Calculated properties

bond scission in a free Co(CO)(NO) molecule to form Co(NO) and CO; r²SCAN-D4//ωB97X-D3(BJ) (remark: not checked against measurements; a ground state's spin is unsure; lacks the spin-orbit correction); bond cleavage energy at 0 K 2.41 eV
gas-phase dissociation InMeF(dmp) → InF(dmp) + CH3, dmp: 3-dimethylaminopropyl; ωB97M-V//ωB97X-D3(BJ) (remark: not checked against measurements); bond cleavage energy at 0 K 2.80 eV
gas-phase dissociation SbH2(NHMe) → SbH2 + NHMe; ωB97M-V//ωB97X-D3(BJ) (remark: not checked against measurements); bond cleavage energy at 0 K 2.28 eV
MnH(CO)5 → Mn(CO)5 + H (gas phase); PBE0-D3(BJ)//ωB97X-D3(BJ) (remark: not checked against measurements); bond cleavage energy at 0 K 2.67 eV
bond scission in a free HfCl4(PH3) molecule to form HfCl4 and PH3; B2GP-PLYP-D3(BJ)//ωB97X-D3(BJ) (remark: not checked against measurements); bond cleavage energy at 0 K 0.52 eV
the gas-phase dissociation MeSO3H → CH3SO3 + H, parent molecule: methanesulfonic acid; PBE0-D3(BJ)//ωB97X-D3(BJ) (remark: not checked against measurements); bond cleavage energy at 0 K 4.36 eV
gas-phase dissociation AsH2(SMe) → AsH(SMe) + H; ωB97M-V//ωB97X-D3(BJ) (remark: not checked against measurements); bond cleavage energy at 0 K 2.84 eV
the gas-phase dissociation GaMe3(CO) → GaMe3 + CO; ωB97M-V//ωB97X-D3(BJ) (remark: not checked against measurements); bond cleavage energy at 0 K 0.15 eV